Simulation summary

CdSiF6 (R-3) by r2SCAN meta-GGA => calculated VBM–CBM gap 5.97 eV